FrKF2 (R-3m, no. 166)
functional: TASK
remark: doubtful
hole mass (harmonic mean over directions): 4.106 m_e

CaPbCl2I2 (P-1, no. 2)
functional: rVV10
hole mass (harmonic mean over directions): 1.391 m_e
shear modulus (Hill average): 4.49 GPa
Young's modulus (Hill average): 12.30 GPa
Poisson's ratio (Hill average): 0.369
longitudinal speed of sound in a polycrystal: 2.212 km/s

Ba2GaTaO6 (P4/mmm)
functional: LDA
remark: doubtful
hole mass (harmonic mean over directions): 1.384 m_e

Be4SO3 (P-43m, no. 215)
functional: LDA
remark: doubtful
hole mass (harmonic mean over directions): 0.815 m_e

LaInF6 (Fm-3m, no. 225)
functional: BEEF-vdW
remark: doubtful
hole mass (harmonic mean over directions): 5.765 m_e

TiSn2C3 (P63mc, no. 186)
functional: GLLB-SC
hole mass (harmonic mean over directions): 0.515 m_e

MgCu2HfTe4 (I-42m, no. 121)
functional: HSE
remark: doubtful
hole mass (harmonic mean over directions): 0.892 m_e

Sc2BiAsO6 (R3m, no. 160)
functional: MS-B86bl
hole mass (harmonic mean over directions): 1.893 m_e

Cu2GaBS4 (I-42m, no. 121)
functional: MVS
hole mass (harmonic mean over directions): 0.529 m_e

CdTl2SiSe4 (I-42m)
functional: SOGGA11
remark: doubtful: it relaxed to a cell whose proportions differ from the given one's by over 8%
hole mass (harmonic mean over directions): 2.668 m_e

K2BaMoWO8 (R3m, no. 160)
functional: WC
remark: doubtful
hole mass (harmonic mean over directions): 3.889 m_e

Ca4SeSF4 (Cmmm)
functional: GGA-PBEsol
hole mass (harmonic mean over directions): 0.773 m_e
shear modulus (Hill average): 25.35 GPa
Young's modulus (Hill average): 67.48 GPa
highest zone-centre vibration of the computed cell: 405.1 cm⁻¹
energy of mixing from Ca2SeF2 and Ca2SF2 in the I4/mmm structure: 3.184 meV/atom
Poisson's ratio (Hill average): 0.331

RbKLiBi (P21/m, no. 11)
functional: SCAN
hole mass (harmonic mean over directions): 2.360 m_e
energy of mixing from Rb2LiBi and K2LiBi in the Cmcm structure: 0.412 meV/atom

Ra2TlTaO6 (Fm-3m, no. 225)
functional: GGA-PBEsol
remark: doubtful
hole mass (harmonic mean over directions): 0.741 m_e

Sb3AlNAs3 (Cm, no. 8)
functional: r²SCAN
remark: doubtful: it relaxed to a cell whose proportions differ from the given one's by over 8%
hole mass (harmonic mean over directions): 0.545 m_e

Rb2Mg2PSb (P4mm, no. 99)
functional: TASK
remark: doubtful
hole mass (harmonic mean over directions): 0.686 m_e

ScY2AlN4 (R-3m)
functional: OFR2
hole mass (harmonic mean over directions): 0.422 m_e

Hf2TiS3Se3 (P3m1)
functional: r2SCAN+rVV10
hole mass (harmonic mean over directions): 0.212 m_e
shear modulus (Hill average): 26.14 GPa
Young's modulus (Hill average): 63.59 GPa
elastic constant C11: 137.6 GPa
elastic constant C12: 28.44 GPa

AlInO2Cl2 (Pmm2)
functional: optB88-vdW
hole mass (harmonic mean over directions): 1.565 m_e

Ca4N2HCl (R-3m, no. 166)
functional: r²SCAN
remark: doubtful
hole mass (harmonic mean over directions): 2.951 m_e

B2CS (I-42d)
functional: GGA-PBEsol
hole mass (harmonic mean over directions): 0.332 m_e
shear modulus (Hill average): 218.0 GPa
Young's modulus (Hill average): 492.7 GPa
elastic constant C11: 461.2 GPa
elastic constant C12: 83.46 GPa

LaH2I (R-3m, no. 166)
functional: r2SCAN+D3(BJ)
hole mass (harmonic mean over directions): 1.483 m_e

CaZrRhAl (F-43m)
functional: r²SCAN
hole mass (harmonic mean over directions): 0.588 m_e

TlAgSe (P4/nmm, no. 129)
functional: GGA-PBEsol
remark: doubtful: the gap is so narrow that the bands may be inverted
hole mass (harmonic mean over directions): 0.608 m_e

In2Ga3P3O3 (Pmm2, no. 25)
functional: SCAN+rVV10
hole mass (harmonic mean over directions): 0.268 m_e

CdAlAsS (R3m, no. 160)
functional: LDA
hole mass (harmonic mean over directions): 0.242 m_e
shear modulus (Hill average): 29.78 GPa
Young's modulus (Hill average): 78.55 GPa
elastic constant C11: 117.3 GPa
elastic constant C12: 50.51 GPa

LiTlS (P3m1, no. 156)
functional: GGA-PBEsol
hole mass (harmonic mean over directions): 0.385 m_e
shear modulus (Hill average): 7.52 GPa
Young's modulus (Hill average): 19.72 GPa
elastic constant C11: 42.66 GPa
elastic constant C12: 17.28 GPa

In3BiSb4O12 (P1, no. 1)
functional: GGA-PBEsol
hole mass (harmonic mean over directions): 1.461 m_e
shear modulus (Hill average): 18.17 GPa
Young's modulus (Hill average): 43.29 GPa
highest zone-centre vibration of the computed cell: 682.5 cm⁻¹
Poisson's ratio (Hill average): 0.191
longitudinal speed of sound in a polycrystal: 2.894 km/s

CaInVF6 (P312, no. 149)
functional: r2SCAN+rVV10
hole mass (harmonic mean over directions): 2.572 m_e
largest spin moment on one atom: 1.646 μB

In4Al3P6As (Cm)
functional: GGA-PBEsol
hole mass (harmonic mean over directions): 0.224 m_e
shear modulus (Hill average): 36.62 GPa
Young's modulus (Hill average): 94.16 GPa
Poisson's ratio (Hill average): 0.286
Vickers hardness (empirical estimate): 5.530 GPa

CsNaMg2Sb2 (P-3m1, no. 164)
functional: r²SCAN
hole mass (harmonic mean over directions): 0.737 m_e

Lu2Sc2N2O3 (Cm)
functional: GGA-PBEsol
hole mass (harmonic mean over directions): 2.522 m_e
shear modulus (Hill average): 70.37 GPa
Young's modulus (Hill average): 181.1 GPa
highest zone-centre vibration of the computed cell: 732.1 cm⁻¹
energy of mixing from Lu4N2O3 and Sc4N2O3 in the C2/m structure: 12.66 meV/atom
Poisson's ratio (Hill average): 0.286